Computed values

Task: estimate the r2SCAN+D3(BJ) result for CF2OS (P2_1/c, monoclinic) (-2.25% biaxial strain in the (010) plane).
Answer: volume 15 Å³/atom

Task: estimate the PBEsol+D3(BJ) result for silicon(IV) selenide (SiSe2) (Ibam, orthorhombic) (+1.5% uniaxial strain along [100], other dimensions held).
Answer: computed band gap 2.0 eV
Experimentally, unstrained SiSe2 (phase not stated) has a band gap of 2.4 eV.

Q: What does PET-MAD-S 1.6 (machine-learned potential) give for Sc3GaAl3N7 (R3m, rhombohedral) (+2% uniaxial strain along [1-100])?
A: The energy relative to the unstrained cell is 4.545 meV/atom and the uniaxial stress, positive in tension is 7.263 GPa.

Task: estimate the r²SCAN result for UCo4Sn (F-43m).
Answer: lowest optical phonon at the zone centre (negative if imaginary) -65.41 cm⁻¹

Q: What does rev-vdW-DF2 give for SnZnO2 (P2_1/m, monoclinic) (remark: doubtful)?
A: The hole mass (harmonic mean over directions) is 1.252 m_e.

Task: estimate the r²SCAN result for Nb4Mn2Ir4NiPtAl4 (I-42m, tetragonal).
Answer: formation energy -0.6 eV/atom

Q: What does PBEsol+DMFT give for PdCo2Pt5Ni2 (P2/m, monoclinic) (-1% uniaxial strain along [100])?
A: The largest lasting moment of a d shell in the paramagnet is 1.414 μB, the largest instantaneous moment of a d shell is 1.852 μB and the mass enhancement of the quasiparticles is 2.420.

Q: What does PBEsol give for Ga2BN3 (Imm2, orthorhombic) (at 5 GPa)?
A: The volume is 9 Å³/atom.

Task: estimate the PBEsol result for LaCdPS (R-3m, rhombohedral).
Answer: elastic Debye temperature 262.2 K

Q: What does PBEsol give for Sr2HfNiO6 (P4/mmm, tetragonal) (-2.25% biaxial strain in the (110) plane, other dimensions held)?
A: The largest spin moment on one atom is 0.004 μB, the energy relative to the unstrained cell is 16.98 meV/atom and the mean in-plane stress, positive in tension is -9.999 GPa.

Q: What does PET-OMat-S (machine-learned potential) give for In2GaP2As (Immm, orthorhombic) (at 15 GPa)?
A: The volume is 18 Å³/atom.

Task: estimate the r²SCAN result for Hg2Zn2S3Te (Cm, monoclinic).
Answer: formation energy -0.5 eV/atom

Task: estimate the r2SCAN+rVV10 result for HfZrTiO6 (I4mm, tetragonal) (remark: doubtful).
Answer: mean electron effective mass 1.98 m_e

Task: estimate the PET-OMAD-S (machine-learned potential) result for PtPdSi2 (P21/m) (+1.2% biaxial strain in the (010) plane).
Answer: energy relative to the unstrained cell 2.024 meV/atom and mean in-plane stress, positive in tension 1.847 GPa

Task: estimate the r²SCAN result for C3S (Ca3SiO5) (I4/mcm, tetragonal).
Answer: formation energy -3.3 eV/atom
Experiment gives Ca3SiO5 (phase not stated) a formation enthalpy of -2929.2 kJ/mol, or -3.3732 eV/atom (single crystal, 298 K).

Q: What does PBEsol give for TaWNb2Si4As4 (I4mm)?
A: The lowest optical phonon at the zone centre (negative if imaginary) is 113.2 cm⁻¹.